First-principles data

Task: estimate the DFT-r2SCAN result for Al₄As₃N in Pm3̄m, no. 221 (remark: doubtful: the cell and its end members may not have kept one structure).
Answer: formation energy referenced to the Fm3̄m phases of AlN and AlAs 538.3 meV/atom